Simulation summary

According to band alignment (HSE06, as a correction to r²SCAN+rVV10), the (001) surface of RbKNa2Bi2Si2O7(CO3)2 (space group P-1) has a min(CBO, VBO) vs. Si (HSE06) of -0.96 eV, an energy barrier for hole transfer from silicon at the most stable face with the HSE06 hybrid functional of -0.96 eV and an electron barrier height Φ_e from Si at the most stable surface calculated with HSE06 of 4.85 eV.